Computed values

crystal; space group; case; functional; result
InAl3As2Sb2; R3m, rhombohedral; -1.5% biaxial strain in the (0001) plane; hybrid DFT (HSE06); "theoretical minimum direct band gap 1.151 eV; strain-induced change in total energy 5.213 meV per atom; average in-plane stress (tensile positive) -2.068 GPa"
In5GaP6; P31m, trigonal; -; hybrid DFT (HSE06); theoretical minimum direct band gap 1.531 eV
Sn2Te5; C2/m, monoclinic; -; WC; theoretical minimum direct band gap 0.525 eV
CsRbLi4BiSb; Pmm2; at 8 GPa; MN15; theoretical minimum direct band gap 2.480 eV
Cs5K3S2Se2; Cm, monoclinic; -2.4% uniaxial strain along [100]; hybrid DFT (HSE06); theoretical minimum direct band gap 2.886 eV
Cs2Ac2SeS3; Pm, monoclinic; +1.6% uniaxial strain along [100]; DD-RSH-CAM; theoretical minimum direct band gap 4.267 eV
Cs2Ga2As2O; C2/m, monoclinic; +4.5% shear strain between [100] and [010]; SCAN; theoretical minimum direct band gap 1.280 eV
K2Li3I5; C2/m; -; DFT (LDA); theoretical minimum direct band gap 3.996 eV